DFT results

HISS predicts that ScSeS in P-1 has a theoretical energy gap of 2.44 eV.

HSE06 predicts that HC2N3 in Cmc21 has a theoretical energy gap of 6.13 eV.

HSE06 gives the (100) face of TaPd in P4/nmm (9.8 Å thin film) a theoretical energy gap of 0.00 eV.

HSE06 gives the (100) face of B3N2P in I-4m2 (6.9 Å thin film) a theoretical energy gap of 0.86 eV.

HSE06 gives the (100) face of ordered In0.8Al0.2P0.8Sb0.2 in I-4m2 (4.2 Å thin film) a theoretical energy gap of 1.54 eV.

HISS+SOC predicts that KBa2BiO5 in Immm has a theoretical energy gap of 3.77 eV.

HSE06 gives the (10-10) face of Sr2NiCu in P63/mmc (10.8 Å thin film) a theoretical energy gap of 0.00 eV.

GGA-PBEsol gives the (10-10) surface of Zr3CoNi2Al3 in P-62m (11.7 Å film) a theoretical energy gap of 0.00 eV.

GGA-PBEsol gives ZrTiAg in I4mm a theoretical energy gap of 0.00 eV.

HSE06 predicts that the (10-10) face of NaIrS2 in P-3m1 (15.7 Å thin film) has a theoretical energy gap of 1.21 eV.

MS1 gives ordered ScInTe0.75Se1.25 in Cm a theoretical energy gap of 0.71 eV.

HSE06+D3(BJ) predicts that a 2D slab of TeAsCl in P63mc (2 monolayers) has a theoretical energy gap of 0.71 eV.

HSE06 predicts that the (0001) face of Ta2NbCo9 in R-3m (12.3 Å thin film) has a theoretical energy gap of 0.00 eV.

HSE06 gives the (100) face of TiNi5Cu2 in I4/mmm (7.2 Å thin film) a theoretical energy gap of 0.00 eV.

HSE06 predicts that the (100) face of RhNi in I41/amd (5.4 Å thin film) has a theoretical energy gap of 0.00 eV.

r²SCAN gives the (010) face of InGa2N2As in Imm2 (7.3 Å thin film) a theoretical energy gap of 0.00 eV.

GGA-PBEsol predicts that the (100) surface of CaPdAuGa2 in P4/nmm (6.3 Å film) has a theoretical energy gap of 0.00 eV.

BLYP predicts that the (010) surface of MgCdTe2 in Cm (6.9 Å film) has a theoretical energy gap of 2.09 eV.

r²SCAN gives V5Ga3 in I-4m2 a theoretical energy gap of 0.00 eV.

r²SCAN predicts that the (001) face of NiGe (nickel germanide) in P4/nmm (9.6 Å thin film) has a theoretical energy gap of 0.00 eV.

HSE06 predicts that W2Ru3Pt in P1 has a theoretical energy gap of 0.00 eV.

PBEsol+DMFT gives a 2D slab of NbTi2Te6 in C2/m (layer number N = 1) a theoretical energy gap of 0.00 eV.

B3PW91 gives ScAgW2O8 in I-4m2 a theoretical energy gap of 3.37 eV.

HSE06 gives ordered Sn1.5Si0.5S3 in R3 a theoretical energy gap of 1.31 eV.